First-principles data

crystal, symmetry, theory, real permittivity ε′ at 633 nm, dielectric loss factor ε″ at 633 nm wavelength
tetragonal Hg4TeSeS2, I-42m, r2SCAN+rVV10, 10, 6.1
SrCaAu4Zn2, R-3m, DFT-r2SCAN, -12, 9.2
orthorhombic RuRh2Al8, Immm, DFT-r2SCAN, 11, 12
orthorhombic Sc4PtGaO, Cmcm, DFT-r2SCAN, 2.2, 18
rhombohedral Hf5P2Te4, R-3m, r2SCAN+rVV10, 2.2, 16
orthorhombic Ta5WAs2, Immm, DFT-r2SCAN, 2.1, 26
Y2PdAuGa4, Amm2, DFT-r2SCAN, 0.83, 21
orthorhombic Ag5Al7, Pmm2, DFT-r2SCAN, -26, 23
hexagonal Ti2CrB6, P6/mmm, DFT-r2SCAN, 0.66, 20
trigonal LaPdSbH, P3m1, DFT-r2SCAN, 5.0, 6.8
tetragonal PdAuSb, I4mm, DFT-r2SCAN, -2.7, 20
rhombohedral La8Ir3PtTe4, R-3m, r2SCAN+rVV10, 11, 5.2
tetragonal PdCuAu14, P4/mmm, DFT-r2SCAN, -8.8, 6.8
cubic Sc2Ni6C, Fm-3m, DFT-r2SCAN, -0.16, 20
tetragonal CaAu2Zn4, P42/mnm, DFT-r2SCAN, -11, 21
orthorhombic LaAgIn2, Cmcm, DFT-r2SCAN, -4.4, 26